Simulation summary

## CuPdLa₂Si₂ (space group P-6m2)
r2SCAN results
nearest neighbours (Cu–Si): 2.44 Å
nearest neighbours (Pd–Si): 2.44 Å
nearest neighbours (La–Pd): 3.24 Å

## CdIr2F12 (space group C2/c)
r2SCAN results
nearest neighbours (Ir–F): 1.82 Å
nearest neighbours (Cd–F): 2.28 Å

## TaNa₅O₅ (space group C2/c)
r2SCAN results
nearest neighbours (Ta–O): 1.89 Å
nearest neighbours (Na–O): 2.27 Å

## Ti₃CrLa₃O₁₂ (space group P1)
r²SCAN+U results
nearest neighbours (Ti–O): 1.81 Å
nearest neighbours (Cr–O): 1.96 Å
nearest neighbours (La–O): 2.43 Å

## Zn₉Ag₂Mg (space group R-3m)
r2SCAN results
nearest neighbours (Zn–Zn): 2.49 Å
nearest neighbours (Ag–Zn): 2.90 Å
nearest neighbours (Mg–Zn): 2.91 Å

## Cu2SnTe2 (space group C2/c)
r²SCAN+rVV10 results
nearest neighbours (Cu–Cu): 2.49 Å
nearest neighbours (Cu–Te): 2.56 Å
nearest neighbours (Cu–Sn): 2.86 Å

## VTa (space group Cmcm)
r2SCAN results
nearest neighbours (V–V): 2.54 Å
nearest neighbours (Ta–V): 2.55 Å
nearest neighbours (Ta–Ta): 2.95 Å

## Ga₂IrTi₃ (space group C2/c)
r2SCAN results
nearest neighbours (Ti–Ir): 2.63 Å
nearest neighbours (Ti–Ga): 2.66 Å

## GaPdLiO₄ (space group Imma)
r2SCAN results
nearest neighbours (Li–O): 1.96 Å
nearest neighbours (Ga–O): 1.98 Å
nearest neighbours (Pd–O): 2.01 Å

## AgPd₃Ca₃ (space group Cmcm)
r2SCAN results
nearest neighbours (Pd–Pd): 2.66 Å
nearest neighbours (Pd–Ag): 2.70 Å
nearest neighbours (Ca–Pd): 2.96 Å

## MgRh2Ga4 (space group P42/mnm)
r2SCAN results
nearest neighbours (Rh–Ga): 2.49 Å
nearest neighbours (Mg–Rh): 2.79 Å

## GaCu₂LaP (space group I4mm)
r2SCAN results
nearest neighbours (Cu–P): 2.43 Å
nearest neighbours (Cu–Ga): 2.44 Å
nearest neighbours (La–P): 3.16 Å

## PtLiK₃O₄ (space group C2/c)
r2SCAN results
nearest neighbours (Li–O): 1.88 Å
nearest neighbours (Pt–O): 1.89 Å
nearest neighbours (K–O): 2.62 Å

## IrCr₂BiO₈ (space group Cmmm)
r²SCAN+U results
nearest neighbours (Cr–O): 1.95 Å
nearest neighbours (Ir–O): 1.95 Å
nearest neighbours (Bi–O): 2.07 Å

## La3Zn7Ga4 (space group C2/m)
r2SCAN results
nearest neighbours (Zn–Ga): 2.56 Å
nearest neighbours (Zn–Zn): 2.57 Å
nearest neighbours (La–Zn): 3.13 Å

## Pu₂NpCa₃N₆ (space group C2/m)
r2SCAN results
nearest neighbours (Np–N): 2.25 Å
nearest neighbours (Pu–N): 2.37 Å
nearest neighbours (Ca–N): 2.55 Å

## NaCeO(AsO4) (space group C2/c)
r2SCAN results
nearest neighbours (As–O): 1.69 Å
nearest neighbours (Ce–O): 2.11 Å
nearest neighbours (Na–O): 2.32 Å

## marrite (PbAgAsS₃)
r2SCAN results
nearest neighbours (As–S): 2.27 Å
nearest neighbours (Ag–S): 2.47 Å
nearest neighbours (Pb–S): 2.84 Å

## Sn₃Au₅La₂ (space group C2/c)
r2SCAN results
nearest neighbours (Au–Sn): 2.63 Å
nearest neighbours (La–Au): 3.35 Å

## In₃ZnSc₆ (space group P2₁/m)
r2SCAN results
nearest neighbours (Sc–Zn): 2.80 Å
nearest neighbours (Sc–In): 2.94 Å
nearest neighbours (Sc–Sc): 3.10 Å

## BiGaCa₂P (space group P2₁/m)
r²SCAN+rVV10 results
nearest neighbours (Ga–P): 2.29 Å
nearest neighbours (Ga–Bi): 2.75 Å
nearest neighbours (Ca–P): 2.79 Å

## GaFeO₃ (space group P1)
r²SCAN+U results
nearest neighbours (Ga–O): 1.82 Å
nearest neighbours (Fe–O): 1.88 Å

## ZrCo2Ni4 (space group I4/mmm)
r2SCAN results
nearest neighbours (Co–Co): 2.31 Å
nearest neighbours (Ni–Ni): 2.37 Å
nearest neighbours (Zr–Ni): 2.61 Å

## NpTlK₂S₄ (space group P2/m)
r²SCAN+rVV10 results
nearest neighbours (Np–S): 2.55 Å
nearest neighbours (Tl–S): 3.00 Å
nearest neighbours (K–S): 3.08 Å